DFT results

- reactant complex of the gas-phase reaction Mo(cyclo[CH2CHCHCHCHCHCH])(CO)2 + Si(OH)3(Si(OH)3) → Mo(cyclo[CH2CHCHCHCHCHCH])(Si(OH)3)2(CO)2, singlet; second reactant: a molecular model of an oxygen vacancy, which is an Si-Si bond; surface modeled: silica: PW6B95-D3(BJ)//ωB97X-D3(BJ) (remark: not checked against measurements) ΔH(298 K) relative to separated reactants -110.1 kJ mol⁻¹
- the reaction NiCp(NO)* → Ni(Cp)* + NO* on Ni/Si-terminated NiSi(111) precovered with 2.6 N(CH3)2 per nm², 1.16 nm² cell: RPBE//rev-vdW-DF2 (remark: the layer rearranges into a higher form than its reference, and a lower one may exist) TS energy vs. gas-phase reactant 0.88 eV, transition-state destabilization relative to the clean surface, both energies referenced to the gas (positive = less stable) 1.90 eV